Calculated properties

| compound | space group | case | method | remark | result |
|---|---|---|---|---|---|
| Si0.5Ge0.5(100)-(2×1), with one H on each dimer atom, after adsorbing 13.1 O per nm² | - | reaction 1/2 O2(g) → O(surface), 1.23 nm² cell | rev-vdW-DF2//r²SCAN+rVV10 | r2SCAN+rVV10 missed its lab check on metals; a rebuilt layer, which a real surface needn't reach; one random arrangement of the alloy | mean reaction energy (from zero up to this coverage) -3.70 eV; mean reaction energy (from 6.5 per nm² up to this coverage) -3.74 eV |
| Cu3Sn | P63/mmc | - | r²SCAN + Boltzmann transport | this method missed its lab check | phonon-limited resistivity at 373 K (along a) 9.63 μΩ cm; phonon-limited resistivity at 373 K (along c) 8.09 μΩ cm; phonon-limited resistivity at 373 K (averaged over directions) 9.06 μΩ cm |
| reaction Al(C2H5)2(Cp)* → Al(C2H5)(Cp)* + C2H5* on Al/Ir-terminated IrAl(110) | - | - | harmonic transition-state theory on rev-vdW-DF2 | this method missed its lab check on barriers | log10 of the forward rate constant in s⁻¹ (200 °C) 8.9; log10 of the forward rate constant in s⁻¹ (300 °C) 9.7; log10 of the forward rate constant in s⁻¹ (400 °C) 10.3; log10 of the backward rate constant in s⁻¹ (300 °C, per site at unit coverages) 5.7; log10 of the reaction probability per collision from the gas (300 °C) 0.0 |
| gas-phase ion-pair formation e⁻ + SiMeI3 → SiMeI2⁺ + I⁻ + e⁻ | - | - | ωB97M-V//ωB97X-D3(BJ) | not checked against measurements | thermochemical threshold energy at 0 K 7.02 eV |
| clean Cu(111) | - | surface Cu atom (bonded to 9 Cu, and to Si of the adsorbate; level with the adsorbate-free surface's top heavy atom; Cu-Cu 2.49 to 2.59 Å, Cu-adsorbate Si 2.28 Å) beside the adsorbed product of the step SiH2Cl2 → SiH2Cl* + Cl*, areal coverage of 1.14 per square nanometer | RPBE ΔSCF on r²SCAN+rVV10 geometries | its lab check passed, but had no case like this; the product may have lower forms | core-level Cu 2p3/2 binding energy (from the Fermi level, calibrated to one measured line) 933.12 eV; core-level Cu 2p3/2 binding-energy shift (relative to the substrate's own line) 0.31 eV |
| polar orthorhombic (Pca2_1) ZrO2, Gd on 6.25% of cation sites, Ti on 3.12% of cation sites, compensating O vacancies on 1.56% of O sites | - | zero stress, one Zr29Gd2TiO63 special quasirandom structure (SQS) | DFT-PBEsol | not checked against measurements | lattice constant a 5.255 Å; lattice constant b 5.077 Å; lattice constant c 5.099 Å |
| SiO2 glass | - | reaction Si-O + HBr → Si-Br + H-O of one molecule with one Si-O bond, attack on the Si of an SiO4 unit at one 1.64 Å bond chosen for a low saddle point, leaving O shared by 2 Si with a bridging angle of 128° | r²SCAN+rVV10 | a learned potential made the glass | zero-point correction to the energy of the molecule beside the bond before it reacts (relative to the free gas and the empty glass) 0.04 eV; zero-point correction to the reaction energy (from the free gas and the empty glass) 0.13 eV |
| (110)-oriented germanium with hydrogen surface termination outside the reaction site | - | band of the umbrella of SiH3 bonded to Ge (one mode per cell) at the reacting site after the step SiH4(g) → SiH3* + H* (at two bonded surface atoms (bare Ge and bare Ge)), cell covering 1.4 square nanometres | r²SCAN+rVV10 | not checked against measurements; this method's intensities are noisy on Si and Ge, and weak ones by twofold or more; the product may have lower forms | infrared intensity (per cell, field normal to the surface) 100 km/mol |
| polar orthorhombic (Pca21) ZrO2 with Gd on 3.12% of the cation sites and Nb on 3.12% of the cation sites | - | stress-free, one quasi-random Zr30GdNbO64 cell | HSE06 on r²SCAN+rVV10 geometries | not checked against measurements; 4f levels left out | theoretical band gap (counting any defect levels) 4.7 eV |
| polar o-ZrO2 with 6.25% of the cations replaced by Ge | - | (001) film, -3% biaxial strain, Zr30Ge2O64 SQS cell, homogeneous polarization switching with polar and spacer layers interchanged | DFT (LDA) | not checked against measurements | switching barrier 18.8 meV per formula unit; energy of the reversed state relative to the start, with the dopants left in place 0.0 meV per formula unit; spontaneous polarization (half the charge switched along c) 57.0 μC/cm² |
| V_O near the m-HfO2(001)/a-SiO2 interface | - | 0.6 Å into the amorphous SiO2 from interface 1, at a site bonded to 1 Hf + 1 Si, Fermi level at the VBM of monoclinic HfO2, against O2 molecules | DFT-r2SCAN | one site in one model; not checked against measurements | formation energy (charge +2) -1.20 eV; formation energy (charge +1) 2.86 eV; formation energy (charge 0) 5.49 eV; formation energy (charge -1) 10.23 eV; formation energy (charge -2) 15.31 eV |
| a free-standing (001) film of 8 cation layers cut from tetragonal (P42/nmc) ZrO2 | - | indexed on a 3.6 × 3.6 × 5.2 Å cell, with 2 × (O replaced by 2 F) on each face per 26 Å² cell | one-shot HSE06 on r²SCAN+rVV10 orbitals and geometries | not checked against measurements; the film left that phase as it relaxed, and what it became depends on the search; the k-mesh can miss a band edge | ionisation energy (mean of both faces) 9.34 eV; electron affinity (mean of both faces) 3.65 eV; theoretical band gap (counting any surface states) 5.7 eV |
| LuIrGe | Pnma | relaxed using the r2SCAN functional, b the shortest axis and c the longest | r²SCAN with spin–orbit coupling | - | product ρλ of resistivity and mean free path (constant mean free path, along a) 49.1 ×10⁻¹⁶ Ω m²; product ρλ of resistivity and mean free path (constant mean free path, along b) 31.1 ×10⁻¹⁶ Ω m²; product ρλ of resistivity and mean free path (constant mean free path, along c) 35.6 ×10⁻¹⁶ Ω m²; product ρλ of resistivity and mean free path (constant mean free path, from the conductivity's mean over directions) 37.2 ×10⁻¹⁶ Ω m² |
| neutral Hf atom interacting with a neutral Ta atom in vacuum | - | lowest electronic state found, relative to the separated-atom limit | scalar-relativistic ωB97M-V | not checked against measurements; lacks spin-orbit coupling, which matters here | interaction energy (1.8 Å apart) 2.685 eV; interaction energy (2 Å apart) -0.593 eV; interaction energy (2.2 Å apart) -1.698 eV |
| Hf0.25Zr0.75O2, polar orthorhombic Pca21 structure, O sublattice 3.12% vacant with no charge compensation | - | zero pressure, single Zr24Hf8O62 SQS realization, lowest switching path found with all atoms free to move independently, 32 f.u. | HSE06 on r²SCAN+rVV10 geometries | not checked against measurements; its saddle is one of uniform reversal; a path that begins at a vacancy wasn't tried | switching barrier 48.4 meV per formula unit |
| Sn in place of one Si atom 2.5 Å below the Si-terminated tetragonal WSi2(112) surface | - | - | rev-vdW-DF2 | - | height of Sn above the clean surface's top atoms -2.41 Å; displacement of Sn from the lattice site 0.12 Å; distance from Sn to the nearest Si 2.67 Å; distance from Sn to the nearest W 2.68 Å; Bader charge of Sn 0.23 e; largest displacement of a host atom 0.53 Å |
| the gas-phase dissociative electron attachment e⁻ + SeCl → Se + Cl⁻ | - | - | B2GP-PLYP-D3(BJ)//ωB97X-D3(BJ) | not checked against measurements | thermochemical threshold energy at 0 K -0.90 eV |
| gaseous Sr(C5Me5) | - | name: (pentamethylcyclopentadienyl)strontium | binary-encounter-Bethe (BEB) theory on Hartree-Fock orbitals with an ωB97M-V threshold | not checked against measurements | total electron-impact ionization cross section at 50 eV 28.8 Å²; total electron-impact ionization cross section at 70 eV 29.3 Å²; total electron-impact ionization cross section at 100 eV 27.7 Å²; total electron-impact ionization cross section at 200 eV 21.2 Å²; total electron-impact ionization cross section at 500 eV 12.1 Å²; total electron-impact ionization cross section at 1000 eV 7.28 Å² |
| ZnTe | F-43m | Na interstitial at the (111) CTB, rotation-type twin, total supercell charge +1 | PBEsol on r²SCAN geometries | not checked against measurements | segregation energy (on the lowest site in the fault, negative if bound, from the side of the polar fault on which the guest's energy is lower) -0.188 eV |
| reaction of Si(NH2)2F-NHSiH3 (Si3N4 cluster model) with two HF in water to break the Si–N bond | - | 3 extra explicit H2O, [preassociated etchant] = 1 M, associative mechanism | ωB97M-V/SMD//B3LYP-D4 | this method missed its lab check | electronic energy of the third intermediate relative to the separated reactants (adduct) -208.4 kJ/mol; electronic energy of the fourth transition state relative to the separated reactants (2 H transfers) -148.9 kJ/mol; electronic energy of the fourth intermediate relative to the separated reactants (adduct) -177.5 kJ/mol; electronic energy of the fifth transition state relative to the separated reactants (Si-N breaks) -142.3 kJ/mol; electronic energy of the product complex relative to the separated reactants -236.8 kJ/mol |
| HfO2, polar orthorhombic Pca21 structure, O sublattice 3.12% vacant with no charge compensation | - | epitaxial (111) film, +2% in-plane biaxial strain, Hf32O62 supercell, single domain, 1 = long axis, 3 = direction of P with fluorite as reference | r²SCAN+rVV10 | not checked against measurements | elastic constant C44 91 GPa; elastic constant C55 79 GPa; elastic constant C66 124 GPa |
| Al-site Ru at the [001] symmetric tilt Σ5 (310) boundary in the L1₂ intermetallic Al3Sc | - | solute coverage of one atom per 1.06 nm² | DFT-PBEsol | not checked against measurements | Rice-Wang change in the work of separation per solute atom (negative if embrittling) (solute at its most stable site on either fracture surface) 0.83 eV |
| GaAs | F-43m | substitutional C on the Ga site at the As-core 90° Shockley partial, Burgers vector 1/6⟨112⟩, line along ⟨110⟩, glide plane (111), core structure: glide set, with the double-period reconstruction, one defect per 16.0 Å of line | HSE06 on r²SCAN geometries | the same calculation in r2SCAN missed its lab check in Si; the core shifts or is rebuilt, so it depends on the defects' spacing; includes the potential of a charged line, which depends on the cell | binding energy to the dislocation (positive if they attract, Fermi level 0.25 eV above the valence band) 0.44 eV; binding energy to the dislocation (positive if they attract, Fermi level 1.11 eV above the valence band) 2.36 eV |
| Ru | P63/mmc | (0001) cleavage through a layer of substitutional Si on Ru sites, silicon sheet concentration 3.95/nm², equivalent to 1 in every 4 primitive planar cells, neutral supercell, split at an interlayer distance of 2.13 Å | DFT-r2SCAN | not checked against measurements | relaxed work of separation (both faces together) 5.10 J/m² |